DFT results

Task: estimate the ωB97M-V//ωB97X-D3(BJ) result for the gas-phase ion-pair formation e⁻ + GeCl(OEt) → Ge(OEt)⁺ + Cl⁻ + e⁻ (remark: not checked against measurements).
Answer: thermochemical onset at 0 K 7.05 eV

Task: estimate the r2SCAN molecular dynamics result for one impact of a neutral 8 eV He atom on clean (100) surface of tungsten (normally incident, aimed 1.87 Å from one top-layer W atom and 1.94 Å from another, substrate temperature 0 K, depths relative to the highest substrate atom, negative above it) (remark: one trajectory, not a mean).
Answer: nearest-neighbor distance of the projectile at t = 22.8 fs 1.42 Å, nearest-neighbor distance of the projectile at t = 27.9 fs 1.92 Å, nearest-neighbor distance of the projectile at t = 32.1 fs 2.14 Å, nearest-neighbor distance of the projectile at t = 35.8 fs 2.30 Å, nearest-neighbor distance of the projectile at t = 42.8 fs 3.06 Å and nearest-neighbor distance of the projectile at t = 46.3 fs 3.56 Å

Q: What does r2SCAN+rVV10 give for atomic F adsorbed on hydroxylated monoclinic ZrO2(-111), with 4.5 bridging OH per nm² (coverage 0.75 per nm²) (remark: a bond of the surface opens)?
A: The shortest F(adsorbate)-Zr(surface) bond length is 2.00 Å and the min. d(H···F), H-bond with surface O-H as the donor is 1.81 Å.

Q: What does HSE06 hybrid DFT give for a Ga dangling bond (backed by three N) with added OH near the interface of SiO2 on the polar faces of GaN (0.7 Å into the GaN from interface 1, the Ga face, (0001), of GaN against SiO2) (remark: one site in one model; a lower structure may be missing; the passivant also bonds to other atoms; the defect moves or rebonds away from this site; this method missed its lab check)?
A: The +2/0 trap level above the GaN valence band edge is 2.17 eV.

Q: What does r2SCAN meta-GGA give for the 12 O atoms (those within 4 Å of the defect) at an O vacancy (charge 0; the missing O was bonded to 1 Ga and 2 Zn; nearest metals Ga at 1.5 Å, Zn at 1.7 Å, Zn at 1.7 Å, Zn at 3.4 Å and Zn at 3.4 Å) in non-crystalline In–Ga–Zn oxide with [In]:[Ga]:[Zn] = 1:1:4 (remark: not checked against measurements; a learned potential made the glass)?
A: The average initial-state O 1s core-level binding energy shift relative to the same atoms in the defect-free structure is -0.02 eV.

Task: estimate the HSE06 hybrid DFT result for polar orthorhombic (Pca21) Hf0.5Zr0.5O2 with Cd on 9.38% of the cation sites and compensating vacancies on 4.69% of the O sites (stress-free, one quasi-random Zr15Hf14Cd3O61 cell) (remark: not checked against measurements; the polar phase is strongly distorted; a more distorted form of the stress-free polar phase is lower).
Answer: lattice parameter a 5.232 Å, b-axis length 5.091 Å and lattice parameter c 5.112 Å

Q: What does RPBE ΔSCF on r2SCAN+rVV10 geometries give for a Si atom (bonded to H and Cl, and to 2 Ni of the surface) of intact adsorbed SiH3Cl on pristine NiAl (110) facet (surface concentration Γ = 1.08 nm⁻²) (remark: its lab check passed, but had no case like this; partly dissociated, with a bond stretched by over 18%; at best metastable, as a reacted form is lower)?
A: The Fermi-referenced Si 2p3/2 XPS binding energy calibrated to a single measured peak is 100.76 eV.

Q: What does r2SCAN+rVV10 give for rutile TiO2 ((110) film strained 25% of the way to the lattice of SnO2, space group Imma) (remark: not checked against measurements; its symmetry isn't settled)?
A: The ΔE_strain relative to the unstrained structure is 24.9 meV per formula unit, the average in-plane stress (tensile positive) is 7.0 GPa, the in-plane misfit strain from the basal lattice constant (tensile positive) is 0.89 % and the in-plane strain imposed via lattice parameter c (positive = tensile) is 2.12 %.

Q: What does ωB97X-D3(BJ) give for the transition state of the gas-phase reaction Hf(CH3O)(MeCp)2(CH3) + cyclo[NHSiH2NHSiH2] → Hf(cyclo[NSiH2NHSiH2])(CH3O)(MeCp)(CH3) + MeCpH (singlet path; second reactant: a molecular model of a silazane ring of two Si; surface modeled: silicon nitride; MeCpH: 1-methylcyclopentadiene)?
A: The Hf-C distance (breaking bond) is 2.78 Å, the Mayer bond order of the scissile hafnium–carbon bond is 0.49, the H-N distance (breaking bond) is 1.39 Å, the Mayer bond order of the scissile hydrogen–nitrogen bond is 0.29, the r_Hf–N (forming bond) is 2.18 Å and the Mayer bond order of the incipient Hf···N bond is 0.62.

Q: What does r2SCAN + a wind-force scattering model give for the jump of one solute Ti atom into a neighboring Mo vacancy in Mo (Im-3m) (2.73 Å jump with fractional vector 0.5, 0.5, 0.5) (remark: this method missed its lab check; its sign is often wrong in transition metals)?
A: The wind effective charge–resistivity product K for current along the hop direction (negative if the atom is pushed with the electrons) is 61 μΩ cm.

Task: estimate the r2SCAN meta-GGA result for an In atom (bonded to 4 O; 2.96 Å from the defect) at an O vacancy (charge 0; the missing O was bonded to 2 In and 1 Ga; nearest metals In at 2.2 Å, In at 2.3 Å, Ga at 2.9 Å, In at 3.0 Å and Zn at 3.4 Å) in amorphous In-Ga-Zn oxide (In:Ga:Zn = 2:3:1) (remark: not checked against measurements; a learned potential made the glass; it may ionize in a larger cell; with the core hole its sign may differ).
Answer: In 1s binding energy shift in the initial-state approximation, relative to the In mean in the pristine film 0.38 eV and initial-state In 1s core-level shift (CLS) from the same atom's binding energy in the pristine structure -0.04 eV

Task: estimate the PBE0-D3(BJ)//ωB97X-D3(BJ) result for the gas-phase ion-pair formation e⁻ + GeHFCl → GeFCl⁺ + H⁻ + e⁻ (remark: not checked against measurements).
Answer: thermochemical onset at 0 K 11.21 eV

Q: What does transition-state theory on r2SCAN+rVV10 give for dichlorodimethylsilane adsorbed on clean ruthenium (0001) surface (surface cell area 1.01 nm², p = 10 Pa)?
A: The log10 θ_mol,eq (fractional, non-reactive) at 250 °C is -4.2.

Q: What does r2SCAN+rVV10 give for Gd,Ta-codoped polar orthorhombic HfO2 (Pca2₁) with 12.5% Gd and 12.5% Ta on the cation sites (cell and ions relaxed to zero stress, single Hf24Gd4Ta4O64 SQS cell) (remark: not checked against measurements)?
A: The average ion-clamped dielectric constant ε∞ is 4.81.

Task: estimate the optB86b-vdW result for a bilayer of MoSSe (S-Mo-Se from the bottom) in AbA BcB stacking (stacking listed bottom to top, anions in uppercase) (remark: not checked against measurements).
Answer: Δφ (electrostatic potential in vacuum, above minus below) 1329.5 mV, interlayer C-mode frequency (rigid-layer approximation) 20.6 cm^-1 and layer-breathing phonon frequency with the layers treated as rigid 32.6 cm^-1

Q: What does PBEsol on r2SCAN+rVV10 geometries give for a (110) superlattice of rutile TiO2 and GeO2 (2 and 2 cation planes in turn, stress-free, space group Pmma, the ideal rutile cell's axes a ≤ b) (remark: this method missed its lab check)?
A: The high-frequency dielectric constant along a is 5.71, the clamped-ion permittivity along the b axis is 5.71 and the optical permittivity ε∞ along c is 6.79.

Q: What does r2SCAN+rVV10 give for wurtzite-structure Al0.75Sc0.25N with 8.33% of its cation sites occupied by Y (cell and ions relaxed to zero stress, single Al32Sc12Y4N48 SQS cell)?
A: The average effective coordination number of Al is 4.0, the average bond length lav of Al is 1.910 Å, the average effective coordination number of Y is 4.1, the average bond length lav of Y is 2.205 Å, the average effective coordination number of Sc is 4.0 and the average bond length lav of Sc is 2.086 Å.

Task: estimate the ωB97M-V//r2SCAN+rVV10 result for Cl2 adsorption complex on hydroxylated wz-ZnO(10-10) (3.0 terminal OH/nm², 3.0 bridging OH/nm², 3.0 H2O/nm²) (undissociated, 0.75 molecules/nm²) (remark: not checked against measurements).
Answer: electronic adsorption energy ΔE_ads, exothermic negative -0.13 eV

Task: estimate the PBE0-D3(BJ) on r2SCAN+rVV10 geometries result for the reaction Si-N + NH3 → Si-NH2 + H-N of one molecule with one Si-N bond in Si3N4 with an amorphous structure (mean value for 3 representative bonds) (remark: the same calculation in r2SCAN+rVV10 missed its lab check on reaction energies; a learned potential made the glass; many such bonds gave no path; at some sites the attacked bond doesn't fully break).
Answer: overall reaction energy from the free gas molecule and guest-free glass to the product (negative if downhill) 1.51 eV

Task: estimate the LAK on r2SCAN geometries result for an O atom (bonded to 1 In, 1 Ga and 3 Zn; 3.32 Å from the defect) at an O vacancy (charge +2; the missing O was bonded to 1 Ga and 3 Zn; nearest metals Zn at 2.1 Å, Zn at 2.6 Å, Zn at 2.7 Å, Ga at 2.9 Å and In at 3.5 Å) in glassy InGaZnO4 (remark: such values missed their lab check; a learned potential made the glass).
Answer: ¹⁷O QCC (C_Q) -3.44 MHz

Q: What does r2SCAN+rVV10 give for a zero-bias MIM junction of FE Hf0.5Zr0.5O2(001) (Pca2_1) with W(110) on both sides (8 cation planes thick, ordered alloy, bcc W strained to fit the film, abrupt single-domain model, polarization counted from cubic fluorite, with 1/2 N added for each outermost cation at its top interface, polarized away from the top interface, at the interface that the polarization points away from) (remark: not checked against measurements)?
A: The areal density of N(film)–W(electrode) contacts is 11.4 per nm², the smallest interatomic separation between film-side N and electrode-side W is 2.00 Å, the interatomic distance averaged over N(film)···W(electrode) contacts is 2.09 Å, the areal density of O(film)–W(electrode) contacts is 17.7 per nm², the smallest interatomic separation between film-side O and electrode-side W is 2.05 Å and the interatomic distance averaged over O(film)···W(electrode) contacts is 2.16 Å.

Q: What does r2SCAN meta-GGA give for an In atom (bonded to 5 O; 3.35 Å from the defect) at an O vacancy holding one H (charge -1; as H on metal; the missing O was bonded to 3 In; nearest metals In at 1.4 Å, In at 2.1 Å, In at 2.3 Å, Zn at 2.9 Å and Zn at 3.3 Å) in non-crystalline In–Ga–Zn oxide with [In]:[Ga]:[Zn] = 4:2:3 (remark: such values missed their lab check, which had only other elements; a learned potential made the glass; it may ionize in a larger cell; metals trap two of the electrons, and in HSE06 such forms are almost never as stable as charge +1)?
A: The nuclear quadrupole interaction constant C_Q(¹¹⁵In) is 127 MHz and the quadrupole asymmetry parameter η is 0.74.

Q: What does RPBE//rev-vdW-DF2 give for adsorbed CF2 on Cu(111) (remark: the same calculation in rev-vdW-DF2 missed its lab check)?
A: The ΔEf (vs. HF(g), CH4(g), H2(g)) is 3.87 eV.

Q: What does PBEsol + Boltzmann transport with a constant mean free path give for Zr2PdSb3 (P-4m2) (relaxed using the r2SCAN functional) (remark: not checked against measurements)?
A: The transverse orbital magnetoresistance Δρ/ρ at Bλ = 100 T nm (averaged over three axes) is 2.9 %, the transverse orbital magnetoresistance Δρ/ρ at Bλ = 1000 T nm (averaged over three axes) is 79 %, the longitudinal orbital MR (three-axis average, field × mean free path = 100 T nm) is 1.1 % and the longitudinal orbital MR (three-axis average, field × mean free path = 1000 T nm) is 11 %.